Formula  System  Functional  Remark  E(+3/+1) − E_V, with E_V of In0.5Ga0.5As [eV]  Depth of the (+3/+1) level below the In0.5Ga0.5As conduction band minimum [eV]  E(+3/+1) − E_V, with E_V of InP [eV]  Depth of the (+3/+1) level below the InP conduction band minimum [eV]  E(+2/+1) − E_V, with E_V of In0.5Ga0.5As [eV]  Depth of the (+2/+1) level below the In0.5Ga0.5As conduction band minimum [eV]
a Ga vacancy near the interface of pseudomorphic In0.5Ga0.5As on InP(001)  5.2 Å into the In0.5Ga0.5As from interface 1, at a site bonded to 4 As  HSE  one site in one model; one charge is only metastable; the defect moves or rebonds away from this site; not converged with the cell's size; this method missed its lab check  -0.17  0.69  0.29  1.03  -0.51  1.02